Simulation summary

With HSE06, we obtain for triclinic Os₂P₁₂Ru (P1̄, No. 2) (remark: doubtful: it includes the strain energy of another functional's geometry) an excess enthalpy over a mechanical mixture of P1̄ OsP₄ and P1̄ RuP₄ of 1.325 meV atom⁻¹.
With PET-OMat-S (machine-learned potential), we obtain for trigonal HfNTi (P3m1, No. 156) a formation enthalpy of -1.27 eV atom⁻¹.
Calculations on tetragonal CoPt₂W (I4/mmm, No. 139) with MACE-MPA-0 (machine-learned potential) yield a lowest zone-center optical phonon frequency (negative if imaginary) of 83.95 cm⁻¹.
Calculations on Sb_Pt (site 1 of 2) in trigonal Pt₂Se₁₀Sn₂Ti (P3m1, No. 156) (1/6 substitution) with rVV10 (remark: doubtful) yield a net magnetic moment of the simulation cell (spin only) of 0.327 μ_B and a largest atomic spin magnetic moment of 0.023 μ_B.